Crystal; Space group; System; Theory; Result
SnTa5; Cmmm; -; OFR2; formation energy -0.03 eV/atom
SiGe; Pmma; -; PET-OMat-S (machine-learned potential); volume 21.9 Å³/atom
Al3Ga2N3P2; R3m; P = 7.5 GPa; r2SCAN; density of states within about 0.2 eV of the Fermi level 0.071 states/eV per atom
ordered GeS0.5Se1.5; Pmn21; -; r2SCAN+D3(BJ); formation energy -0.21 eV/atom
Mo2Nb2Ta; I4/mmm; -; PBEsol; bulk modulus 224 GPa
ordered CuGa0.25Al0.75; P4/mmm; -; MACE-MPA-0 (machine-learned potential); lowest optical phonon at the zone centre (negative if imaginary) -86.37 cm⁻¹
AgAu3CsP2Rb; Cm; -; r2SCAN; formation energy -0.42 eV/atom
O6SeSnSr; P312; -; HSE06; volume 13.6 Å³/atom
B3CW6; Amm2; -; vdW-DF; formation energy -0.03 eV/atom
AgHf2Zr; P4/mmm; -; HISS; "density of states within about 0.2 eV of the Fermi level 0.553 states/eV per atom; mean Fermi velocity 3.164 10⁵ m/s"
Sr2NH; R3m; on the lattice of Ba2NH; DD-RSH-CAM; calculated band gap 3.04 eV
CoNi5; P-62m; -; r2SCAN; "density of states within about 0.2 eV of the Fermi level 1.317 states/eV per atom; spin polarisation near the Fermi level -77.87 %; shear modulus (Hill average) 90.47 GPa; Young's modulus (Hill average) 239.3 GPa; elastic constant C11 369.4 GPa; elastic constant C12 170.8 GPa"